First-principles data

- Cd2SSe [Pmn21]: r²SCAN unit-cell parameter a 4.249 Å, lattice parameter b 8.509 Å, unit-cell parameter c 6.000 Å, crystal density 5.141 g/cm³, average nearest-neighbor distance 2.575 Å, average distance between Se and its 4 nearest neighbours 2.650 Å
- Al3B2P2As3 [R3m, rhombohedral]: PBE unit-cell parameter a 3.726 Å, unit-cell parameter c 46.57 Å, crystal density 3.463 g/cm³, average nearest-neighbor distance 2.199 Å, separation of the closest pair of atoms 1.972 Å